{"compound": "silicon(IV) oxide (SiO2)", "space_group": "Cc, no. 9", "system": "(010)-oriented surface, 13.2 Å thick film", "measured": "SiO2 (amorphous): mean surface energy = 0.259 J/m² (296 K, surface enthalpy, dried precipitated silica gel, heat of solution calorimetry)", "method": "DFT-LDA", "remark": "doubtful: it includes the strain energy of another functional's geometry", "surface formation energy [J/m^2]": 2.0}
{"compound": "metallic silver (Ag)", "space_group": "Fm-3m, no. 225", "system": "(111)-oriented surface, 9.4 Å thick film", "measured": "Ag (Fm-3m): mean surface energy = 1.13 J/m² (solid-vapor)", "method": "SCC-DFTB (tight binding)", "surface formation energy [J/m^2]": 1.1}
{"compound": "(10-10) δ-Al3Ni2 surface", "system": "10.5 Å thick film", "method": "EAM (force field)", "surface formation energy [J/m^2]": 1.9}
{"compound": "Sr2CuO4", "space_group": "I4/mmm", "system": "(001) surface, 6.0 Å film", "method": "PBE+D3(BJ)", "remark": "doubtful", "surface formation energy [J/m^2]": 0.8}
{"compound": "Hf3TiC2N2", "space_group": "P4mm", "system": "(110) surface, 11.4 Å film", "method": "DFT (PBEsol)", "remark": "doubtful: it includes the strain energy of another functional's geometry", "surface formation energy [J/m^2]": 1.7}
{"compound": "(001) rock-salt silver monochloride surface", "system": "11.2 Å thick film", "method": "DFT (PBE)", "surface formation energy [J/m^2]": 0.1}
{"compound": "(11-20) FeNi surface", "space_group": "R-3m, no. 166", "system": "5.0 Å thick film", "method": "DFT (PBE)", "surface formation energy [J/m^2]": 2.2}
{"compound": "(11-20) AlAsBN surface", "space_group": "R3m, no. 160", "system": "9.8 Å thick film", "method": "PET-OMAD-S (machine-learned potential)", "surface formation energy [J/m^2]": 1.2}
{"compound": "Ti2NbN3", "space_group": "I4/mmm", "system": "(110) surface, 8.6 Å film", "method": "DFT (PBEsol)", "surface formation energy [J/m^2]": 1.4}
{"compound": "(10-10) Hg2Na surface", "space_group": "P6/mmm, no. 191", "system": "9.0 Å thick film", "method": "DFT-LDA", "remark": "doubtful: it includes the strain energy of another functional's geometry", "surface formation energy [J/m^2]": 0.7}
{"compound": "(11-20) CoOPtSe surface", "space_group": "R3m, no. 160", "system": "6.3 Å thick film", "method": "revPBE", "remark": "doubtful: it includes the strain energy of another functional's geometry", "surface formation energy [J/m^2]": 0.5}
{"compound": "(110) AuCuTi2 surface", "space_group": "P4mm, no. 99", "system": "9.0 Å thick film", "method": "DFT (r2SCAN)", "remark": "doubtful: it includes the strain energy of another functional's geometry", "surface formation energy [J/m^2]": 1.8}
{"compound": "HfZrN2", "space_group": "P4/mmm", "system": "(110) surface, 9.1 Å film", "method": "DFT-LDA", "remark": "doubtful: it includes the strain energy of another functional's geometry", "surface formation energy [J/m^2]": 2.0}
{"compound": "(001) SeTe11 surface", "space_group": "C2, no. 5", "system": "5.9 Å thick film", "method": "DFT-LDA", "remark": "doubtful: it includes the strain energy of another functional's geometry", "surface formation energy [J/m^2]": 0.4}
{"compound": "nickel monoboride (NiB)", "space_group": "Cmcm, no. 63", "system": "(001)-oriented surface, 8.9 Å thick film", "method": "DFT (PBE)", "remark": "doubtful: it includes the strain energy of another functional's geometry", "surface formation energy [J/m^2]": 2.4}
{"compound": "(110) zinc-blende indium monoantimonide surface", "system": "11.5 Å thick film", "method": "PET-OMAD-S (machine-learned potential)", "surface formation energy [J/m^2]": 0.4}